When a neutral W-on-Ta antisite in TaW2Mo3 (P4/mmm) (24-atom cell, from the pure elements) is calculated with PBEsol, the defect formation enthalpy ΔHf is 0.47 eV.